First-principles data

We ran r²SCAN+rVV10 on C₆H₉N₃O₅S (space group Cc) and found that its field gradient Vzz (S) is 2.27 ×10²¹ V/m², its field gradient's asymmetry (S) is 0.54, its quadrupole coupling size (S) is 3.81 MHz and its highest NQR line (S) is 2.00 MHz.
We ran r²SCAN on Sr2Rh4SbAs3 (space group P-4m2) and found that its field gradient Vzz (Sr) is 1.36 ×10²¹ V/m², its field gradient's asymmetry (Sr) is 0.77, its quadrupole coupling size (Sr) is 10.1 MHz, its highest NQR line (Sr) is 1.59 MHz, its field gradient Vzz (Sb) is -21.8 ×10²¹ V/m² and its field gradient's asymmetry (Sb) is 0.00.
We ran r²SCAN on intermetallic Y₄ScIn (space group P2₁/m) and found that its field gradient Vzz (Sc) is 2.21 ×10²¹ V/m², its field gradient's asymmetry (Sc) is 0.30, its quadrupole coupling size (Sc) is 11.8 MHz, its highest NQR line (Sc) is 2.50 MHz, its field gradient Vzz (In) is 3.77 ×10²¹ V/m² and its field gradient's asymmetry (In) is 0.44.
We ran r²SCAN on MgZn3O4 (space group Pmn21) and found that its field gradient Vzz (Mg) is 0.30 ×10²¹ V/m², its field gradient's asymmetry (Mg) is 0.16, its quadrupole coupling size (Mg) is 1.42 MHz and its highest NQR line (Mg) is 0.425 MHz.
When the tantalum rhodium germanide TaRhGe (space group Pnma) is calculated with r²SCAN, the field gradient Vzz (Ta) is -10.6 ×10²¹ V/m², the field gradient's asymmetry (Ta) is 0.62, the quadrupole coupling size (Ta) is 815 MHz, the highest NQR line (Ta) is 168 MHz, the field gradient Vzz (Rh) is 1.34 ×10²¹ V/m² and the field gradient's asymmetry (Rh) is 0.11.
We ran r²SCAN+rVV10 on Cs6At2Br3 (space group C2/m) and found that its field gradient Vzz (At) is 3.35 ×10²¹ V/m² and its field gradient's asymmetry (At) is 0.04.
When CsTl2InF6 (space group R-3m) is calculated with r²SCAN, the field gradient Vzz (In) is 4.51 ×10²¹ V/m², the field gradient's asymmetry (In) is 0.00, the quadrupole coupling size (In) is 84.3 MHz, the highest NQR line (In) is 14.0 MHz, the field gradient Vzz (F) is 6.00 ×10²¹ V/m² and the field gradient's asymmetry (F) is 0.21.
When the strontium yttrium tin sulfide Sr₂Y₂Sn₂S (space group I4/mmm) is calculated with r²SCAN, the field gradient Vzz (Sr) is -4.01 ×10²¹ V/m², the field gradient's asymmetry (Sr) is 0.00, the quadrupole coupling size (Sr) is 29.6 MHz, the highest NQR line (Sr) is 4.93 MHz, the field gradient Vzz (Y) is -8.68 ×10²¹ V/m² and the field gradient's asymmetry (Y) is 0.62.